Task: estimate the r2SCAN+rVV10 result for FeIn2Se3S (space group P21/c).
Answer: computed minimum direct energy gap 0.27 eV

Task: estimate the HSE result for NaMn$_3$CrTe$_5$ (space group No. 40).
Answer: computed minimum direct energy gap 0.47 eV

Q: What does r2SCANh give for Cs3Bi2Cu3S6 (space group C2/m)?
A: The computed minimum direct energy gap is 1.66 eV, the mass per unit volume is 5.11 g cm⁻³ and the formation energy ΔE$_{cp}$ relative to the most competing phases is 14 meV atom⁻¹.

Q: What does HSE give for K2SnSi3O9 (space group R3)?
A: The computed minimum direct energy gap is 6.04 eV.

Q: What does HSE give for CaMnSiO$_5$ (space group No. 15)?
A: The computed minimum direct energy gap is 3.42 eV.

Task: estimate the r2SCAN+U result for Ba2NiPdO5 (space group P21/c).
Answer: computed minimum direct energy gap 1.36 eV

Task: estimate the HSE result for Si3B22C4 (space group P1).
Answer: computed minimum direct energy gap 2.55 eV

Q: What does HSE give for ZnMnO2 (space group P3m1)?
A: The computed minimum direct energy gap is 1.71 eV, the mass per unit volume is 5.02 g cm⁻³ and the formation energy ΔE$_{cp}$ relative to the most competing phases is 15 meV atom⁻¹.

Task: estimate the HSE result for lithium metahafnate (Li$_2$HfO$_3$) (space group No. 15).
Answer: computed minimum direct energy gap 6.10 eV

Task: estimate the r2SCAN+U result for CaCu$_4$Mn$_2$O$_8$ (space group No. 139).
Answer: computed minimum direct energy gap 0.39 eV

Task: estimate the HSE result for K$_3$Mn$_5$Al$_2$Ge$_2$O$_{18}$ (space group No. 12).
Answer: computed minimum direct energy gap 2.48 eV

Task: estimate the r2SCAN+U result for La$_3$Cu$_2$InO$_9$ (space group No. 165).
Answer: computed minimum direct energy gap 1.05 eV